First-principles data

rev-vdW-DF2 gives the reaction Ru(hfac)2(CO)2* → Ru(hfac)2(CO)* + CO* on Ru(0001) precovered with 12.6 Si per nm² (1.59 nm² cell, hfac: hexafluoroacetylacetonate) (remark: the layer has a lower arrangement that the search missed; the surface itself rearranges; the search may have missed a lower arrangement of the layer) a Ru-C separation at the saddle point for the dissociating bond of 2.73 Å, an imaginary frequency of the transition state (magnitude, rigid slab) of 85 cm^-1, a net adsorbate charge at the transition state from Bader analysis of -2.45 e and an E_ZPE(TS) − E_ZPE(IS) of 0.00 eV. TASK gives a regular Si-Si bond plus F near the Si4O5N2-on-Si(001) interface (within non-crystalline Si4O5N2, 0.1 Å from interface no. 2) (remark: one site in one model; the defect moves or rebonds away from this site; includes a wider rearrangement of the stack; its depth differs with its charge; the same calculation in HSE06 missed its lab check) a defect level (0/-1) above EV of silicon of 0.45 eV. rev-vdW-DF2 gives Sc(MeCp)3 adsorbed on Al/Sc-terminated Al3Sc(111) precovered with 6.9 CH3 per nm² (2.03 nm² cell) a max. Sc-C bond length (adsorbate) of 2.69 Å and a maximum C-C bond length within the adsorbate of 1.50 Å. DFT-HSE06 predicts that an O vacancy with added 2 H near the interface of amorphous HfO2 on amorphous SiO2 (model 2) (within non-crystalline HfO2, 0.3 Å from interface no. 1) (remark: one site in one model; a lower structure may be missing; includes a wider rearrangement of the stack; its depth differs with its charge; not checked against measurements) has an E_bind (>0 if bound) with respect to 2 separate H_i at 3.9 Å inside a-SiO2, EF at the a-HfO2 mid-gap of -0.14 eV. r²SCAN+rVV10 gives the reaction La-O + H2O → La-OH + H-O of one molecule with one La-O bond in vitreous La2Hf2O7 (for one 2.42 Å bond chosen for a low-energy transition state, attacked La bonded to 6 O, leaving O bonded to 1 Hf and 2 La at 104° and 131° to that bond) (remark: not checked against measurements; a learned potential made the glass; other bonds change too; the search is unsure in glasses with a metal; the energy may include a settling of the glass) an insertion energy of the intact molecule from the gas phase to a site beside the bond in the empty glass of -1.04 eV. r²SCAN-D4//ωB97X-D3(BJ) predicts that the gas-phase dissociative ionization e⁻ + Hf(allyl)(NMe2)3 → Hf(allyl)(NMe2)2⁺ + NMe2 + 2 e⁻ (remark: not checked against measurements) has a thermochemical reaction threshold ΔE(0 K) of 8.74 eV. DFT-HSE06 predicts that an N atom (bonded to 3 Si at 1.73 to 1.77 Å; 3.2 Å from the defect's centre; 5.2 Å into the amorphous Si3N4 from the other interface) at a Si dangling bond (backed by three N) (charge -1; 5.4 Å into the amorphous Si3N4 from the interface) in a stack of SiO2 on the Si3N4 substrate in model 2 (remark: one small model of the interface; the defect has rebonded away from its first site) has a ground-state N partial charge from intrinsic atomic orbitals of -1.11 e. optB86b-vdW on r²SCAN geometries gives dissolved Mn in NbC [Fm-3m] (rich limits set by the pure elements or spontaneous vacancies, ignoring other compounds) (remark: the same calculation in r2SCAN missed its lab check; this route is in doubt) a Q (V_Nb mechanism, equilibrium, Nb-rich, from the most stable site) of 7.75 eV, an equilibrium activation energy for diffusion by the C vacancy mechanism, relative to its most stable site (Nb-rich limit) of 4.74 eV, an equilibrium activation energy for diffusion by the Nb vacancy mechanism, relative to its most stable site (C-rich limit) of 7.63 eV and a Q (V_C mechanism, equilibrium, C-rich, from the most stable site) of 5.12 eV. spin-polarized r²SCAN+rVV10 on geometries relaxed without spin gives an MFM capacitor of tetragonal (P4mm) PbZr0.5Ti0.5O3 (001) with its Ni-terminated NiAl(001) top and bottom electrodes shorted (16 cation planes thick, ending in (Zr,Ti)O2 below and PbO above, ordered alloy, CsCl-type NiAl strained to fit the film, abrupt single-domain model) (remark: not checked against measurements) an energy of the up-polarized state relative to the down-polarized state of -0.70 J/m2. LAK on r²SCAN geometries predicts that an O atom (bonded to 4 Zn; 2.93 Å from the defect) at an O vacancy with one H 2.8 Å away (charge -1; as H on metal; the missing O was bonded to 1 Ga and 2 Zn; the metals nearest to the vacant site are Zn at 1.5 Å, Ga at 1.6 Å, Zn at 1.9 Å, Zn at 3.2 Å and Zn at 3.5 Å) in amorphous Ga-Zn mixed oxide with a molar Ga-to-Zn ratio of 1:5 (remark: such values missed their lab check; a learned potential made the glass; metals trap two of the electrons, and in HSE06 such forms are almost never as stable as charge +1) has a ¹⁷O quadrupolar coupling constant C_Q of -0.89 MHz. HSE06//r²SCAN+rVV10 gives initially bare hexagonal La2O3(0001), after replacing 0.8 O per nm² by 2 Cl each (1.20 nm² cell) a ΔE_vac vs. the unmodified surface (referenced to the potential deep in the slab) of 0.66 eV. harmonic transition-state theory on optB88-vdW//rev-vdW-DF2 gives the elementary step SiI3N(C(CH3)(NCH(CH3)2))(CH(CH3)2)(ads) → iPr-amd(ads) + SiI3(ads) on NiSi(010) with Ni/Si termination, indexed with axes b < a < c (iPr-amd: N,N'-diisopropylacetamidinate) (remark: the same calculation in rev-vdW-DF2 missed its lab check on barriers; the surface itself rearranges; a lower path, on which other bonds change too, may exist; only an estimate, as no saddle converged; further bonds break past the saddle) a reactive sticking coefficient at 300 °C (log10) of -3.6. r²SCAN-D4/SMD//B3LYP-D4 predicts that acidic hydrolytic cleavage of the Al-O bond joining Al(OH)2(H2O) and OSi(OH)3 by H3O⁺ in aqueous solution, as a cluster model of aluminum silicate (3 additional explicit water molecules, 1 M etchant, hydrolysis) (remark: this method missed its lab check; the metal has fewer neighbors than in many solids, so may react far more easily than its film; the metal may hold too few waters; ωB97M-V's barriers on metals are below measured ones; forms with a further bridge, which can be much lower, were left out) has an activation free energy at 25 °C (largest rise from the reactants or any earlier minimum) of 42.8 kJ/mol and a log10 of the pseudo-first-order Eyring rate constant per bond in s⁻¹ at 25 °C and 1 mol/L etchant of 5.3. r²SCAN on r²SCAN+rVV10 geometries predicts that a P atom (in PH2; bonded to 2 H, and to C of the surface) of reacted PH3 (split into PH2 (on C) and H (on Si)) on bare 4H-SiC(11-20) (coverage 0.93 per nm²) (remark: other products may be lower) has a ground-state QTAIM charge of P of 1.44 e, a QTAIM charge of P in the presence of the core hole, including the hole's charge of 0.22 e and an increase in the adsorbate's Bader electron population with the core hole (an overestimate of the charge transfer) of 1.03. RPBE//rev-vdW-DF2 gives MoF6* → MoF5* + F* on Cl-precovered, Si-terminated Mo3Si(110) (7.4 Cl/nm²) (surface cell area 1.35 nm²) (remark: the layer rearranges into a higher form than its reference, and a lower one may exist; the reactant is unbound in this method, so this means little; the top lies below the separated reactants or products) an activation energy (Ea) relative to the adsorbed reactant state of -0.01 eV. LC-ωPBE-D3(BJ)/SMD//B3LYP-D4 gives the aqueous cleavage of the Si-Br bond of Si(SiH3)3-Br (a cluster model of silicon after a halogen's etch) by acid hydrolysis with H3O⁺ (3 further explicit waters, etchant at 1 mol/L, associative path) (remark: this method missed its lab check; rough, as its top isn't a saddle; probably too high, as the hydronium must stay beside the bond) a log10 of the pseudo-first-order Eyring rate constant per bond in s⁻¹ at 25 °C and 1 mol/L etchant of -2.5. r²SCAN+rVV10//rev-vdW-DF2 predicts that the decomposition of surface-bound MoOCl4 to surface-bound MoCl4 and O on Mo(110) with 5.3 coadsorbed CO per nm² (surface cell area 1.12 nm²) (remark: the same calculation in rev-vdW-DF2 missed its lab check on clean surfaces' barriers; the saddle has no imaginary mode on a rigid slab; the layer rearranges into a higher form than its reference, and a lower one may exist; further bonds break past the saddle) has a change in apparent activation energy relative to the clean surface, both measured from the gas phase of 1.14 eV. r²SCAN+rVV10 gives Mg,W-codoped polar orthorhombic ZrO2 (Pca2₁) with 6.25% Mg and 6.25% W on the cation sites (mechanically free, single SQS configuration Zr28Mg2W2O64, uniform polarization flip, spacer layers turn polar and polar layers turn into spacers) a mean anion displacement between the two polarization states, relative to the cations of 0.552 Å and a path-averaged effective charge of an anion of -1.99 e. HSE06 on r²SCAN geometries predicts that an O atom (neighbours In at 2.07 Å (which has 5 O), In at 2.12 Å (6 O), In at 2.15 Å (6 O); 2.21 Å from the defect) at an O vacancy (charge +2; the missing O was bonded to 3 In; nearest metals In at 2.0 Å, In at 2.1 Å, In at 2.2 Å, In at 3.4 Å and In at 3.6 Å) in amorphous-phase In2O3 (remark: such values missed their lab check; a learned potential made the glass) has a ¹⁷O quadrupolar coupling constant C_Q of 5.57 MHz and an electric-field-gradient (EFG) asymmetry η of 0.46. DFT-PBEsol gives the band of the antisymmetric Si-N stretch of N bonded to Hf and two Si (one mode per cell) at the reacting site after the step N-H* + N-Hf(NH2)3* → (N)2Hf(NH2)2* + NH3 (earlier: HfCl4 binds at N-H and loses Cl as HCl, then NH3 replaces the grafted group's Cl with NH2, releasing HCl (three times)) on (0001)-oriented β-Si3N4 with 6.0 NH2 and 6.0 NH surface species per nm² (cell area 1.5 nm²) (remark: the product may have lower forms) an average length of the bonds undergoing the stretching vibration of 1.680 Å. DFT-HSE06 gives near-interfacial V_O defect containing 2 added H atoms, a-SiO2 on a-InGaZnO4 (within non-crystalline SiO2, 5.6 Å from interface no. 2) (remark: one site in one model) a total spin moment in charge state +2 of 0.00 Bohr magnetons. DFT-HSE06 predicts that the P_O defect in cubic yttria [Ia-3] (Δμi = 0 for all elements, relative to the elemental phases) (remark: an unsure finite-size correction; not checked against measurements) has an E_f(q = +7, EF = E_VBM) of -8.50 eV. CCSD(T) with measured sublimation enthalpies predicts that the reaction Ni(tmeda)Cl2(g) + H2O2(g) → Ni(s) + tmeda(g) + O2(g) + 2 HCl(g) (tmeda: tetramethylethylenediamine) has a reaction enthalpy ΔH at T = 298 K of 2.88 eV. r²SCAN molecular dynamics predicts that one impact of a neutral 25 eV F atom on amorphous SiO2 with fluorine, reconstructed (impacting along the normal, in-plane distances 0.56 Å from F (1.4 Å below the top) and 0.92 Å from Si (2.3 Å below the top), at 0 K, when the force on the projectile peaks) (remark: one trajectory, not a mean; a learned potential made the glass) has a force experienced by the projectile of 45.6 eV/Å, a distance r from the incident particle to the nearest F atom of 1.20 Å and an instantaneous projectile kinetic energy of 9.11 eV. rev-vdW-DF2 gives the reaction AlH3(N(CH3)3)* → AlH2(N(CH3)3)* + H* on Al-terminated Al3Ta(110) precovered with 17.2 Al per nm² (surface cell area 1.4 nm²) an Al-H separation at the saddle point for the dissociating bond of 2.48 Å, an imaginary frequency of the transition state (magnitude, rigid slab) of 264 cm^-1, a net adsorbate charge at the transition state from Bader analysis of -1.24 e and an E_ZPE(TS) − E_ZPE(IS) of -0.05 eV. DFT-r2SCAN gives an O atom (bonded to 2 In and 2 Zn; 3.45 Å from the defect) at interstitial H (charge -1; as a hydroxyl; nearest metals Zn at 2.3 Å, In at 2.6 Å, Ga at 2.8 Å, In at 2.9 Å and Zn at 3.0 Å) in amorphous In-Ga-Zn oxide (In:Ga:Zn = 5:1:3) (remark: such values missed their lab check; a learned potential made the glass; it may ionize in a larger cell; metals trap two of the electrons, and in HSE06 such forms are almost never as stable as charge +1; the sign means little, as η is near 1) a ¹⁷O quadrupolar coupling constant C_Q of 0.60 MHz and an electric-field-gradient (EFG) asymmetry η of 0.95. DFT-HSE06 gives a near-interface C_Si defect in Al2O3/4H-SiC(0001) (interface 1 between Al2O3 and the Si face, (0001), of 4H-SiC, site 1.0 Å into the 4H-SiC, bonded to 3 C and 1 O) (remark: one site in one model; this method missed its lab check) an A_iso(C-13) at the site of maximum spin density, q = -1 of 187.2 MHz. r²SCAN ΔSCF predicts that the Ag_Ga defect in CuAu-I ordered In0.5Ga0.5As (In and Ga in alternate (001) planes (the real alloy is mostly random), charge 0, atom: Ga with 4 As at 2.42 to 2.49 Å, 4.3 Å from the defect) (remark: such values missed their lab check, which had only other elements; the ground state's spin is unsure; one k-point can split like atoms by about 0.3 eV) has an initial-state Ga 2p binding-energy shift with respect to the pristine crystal of -0.16 eV. rev-vdW-DF2//r²SCAN+rVV10 predicts that the removal of one surface atom as SiCl2(g) on clean (2×2) adatom-reconstructed Si(111) surface, with rest atoms, after uptake of 7.8 Cl atoms/nm² (1.53 nm² surface cell) (remark: not checked against measurements; a rebuilt layer, which a real surface needn't reach; an upper bound) has an energy required for removal at the least strongly held site found, any ligands being taken from the surface of 3.10 eV. rev-vdW-DF2 on r²SCAN+rVV10 geometries gives one Kr atom in vitreous ZrSiO4 (most stable location in one simulation box, center-to-nearest-atom distance in undisturbed glass: 2.76 Å, shortest contact: Kr···O 3.09 Å) (remark: not checked against measurements; a learned potential made the glass; bonds of the glass change) an energy of solution from the gas phase (negative if energetically favourable) of 0.03 eV. optB86b-vdW on r²SCAN geometries gives Sc diffusion via vacancies in niobium metal [Im-3m] (replacing niobium, with a niobium-site vacancy as its partner) (remark: the same calculation in r2SCAN missed its lab check on differences between solutes) an activation energy of diffusion with equilibrium vacancies of 2.98 eV and a diffusion activation energy at constant vacancy concentration of 0.18 eV. PBEsol on rescaled r²SCAN geometries predicts that cleavage through a sheet of interstitial C in the (111) plane of iridium [Fm-3m] (3.91 C atoms/nm² (1 per 4 primitive surface cells), charge-neutral supercell, cleaved between atomic layers 2.22 Å apart) (remark: not checked against measurements) has an E_seg per C atom (bulk → relaxed cleavage surface, negative values weaken cohesion) of -1.99 eV, a relative change in relaxed work of separation with respect to the pure crystal of -23.6 % and a relaxed work of separation W_sep (both surfaces combined) of 4.07 J/m2.